Simulation summary

r2SCAN shifted to the HSE06 gap gives Pb4TiO6 [Cc] a static refractive index n(0) of 2.25, an electronic part of the relative permittivity (ε_el) of 5.08, a n at 589 nm of 2.37, a birefringence in the long-wavelength limit of 0.095, a birefringence Δn at 589 nm of 0.129 and a ν_d of 14.